First-principles data

Formula & Case & Functional & Remark & Hf 4f7/2 binding energy (referenced to the vacuum level of the adsorbate-free surface, calibrated to one measured line) [eV] \\
\hline
bare ($\bar{1}$11) surface of monoclinic HfO$_2$ & surface Hf atom (bonded to 6 O, and to N of the adsorbate; 0.9 Å below the adsorbate-free surface's top heavy atom; one of 3 alike) beside the adsorbed product of the step Ta(NMe2)5 → Ta(NMe2)4* + NMe2*, coverage = 0.76/nm2 & HSE06 ΔSCF on r2SCAN+rVV10 geometries & its lab check passed, but had no case like this; its calibration, in a metal, may not carry over; the product may have lower forms; less sure for a transition metal in a compound & 21.53 \\